First-principles data

Within rev-vdW-DF2, the reaction 5 MoF6(g) + 13 SiH3CH3(g) → Mo5Si3(s) + 10 SiF3CH3(g) + 39/2 H2(g) + 3 CH3(g) (remark: this method missed its lab check, putting depositions too far uphill) is found to have an E_elec(products) − E_elec(reactants) of -30.90 eV, a reaction free energy at 200 °C with each gas at 1 bar of -39.36 eV, a reaction free energy at 300 °C with each gas at 1 bar of -40.94 eV and a reaction free energy at 400 °C with each gas at 1 bar of -42.55 eV. Within r2SCAN on r2SCAN+rVV10 geometries, an M-phase (P21/c) Hf0.5Zr0.5O2 (010) film with 6 layers of metal ions and vacuum on both sides (clean slab, biaxial strain ε = +3%, Hf planes alternating with Zr planes) (remark: not checked against measurements) is found to have a surface energy γ (mean of both faces, relative to the equally strained crystal) of 1.78 J m-2, a ΔE vs. unstrained bulk m-phase (P21/c) of 556.9 meV per cation, a bulk energy change from the unstrained monoclinic (P21/c) phase to the parent crystal at the slab's strain of 36.3 meV per cation and an abs(E_vac(top face) − E_vac(bottom face)) of 0.08 eV.